DFT results

Formula & Space group & Method & Result \\
\hline
Zr2WSi2 (zirconium tungsten silicide) & P4/mbm & PBEsol & formation energy -0.8 eV per atom \\
AsBe2P3Si2 & C2 & r2SCAN & hole mass (harmonic mean over directions) 0.282 m_e; shear modulus (Hill average) 73.17 GPa; Young's modulus (Hill average) 174.9 GPa; energy of mixing from BeSiP2 and BeSiAs2 in the I-42d structure 4.272 meV/atom; Poisson's ratio (Hill average) 0.195; longitudinal speed of sound in a polycrystal 8.137 km/s \\
FeIr2Rh intermetallic & I-4m2 & PET-OMat-S (machine-learned potential) & elastic constant C44 233.1 GPa; Poisson's ratio (Hill average) 0.169; longitudinal speed of sound in a polycrystal 5.171 km/s; transverse speed of sound in a polycrystal 3.264 km/s; elastic Debye temperature 450.3 K \\
VWPt6 intermetallic & P-6m2 & HLE17 & density of states within about 0.4 eV of the Fermi level 0.852 states/eV per atom \\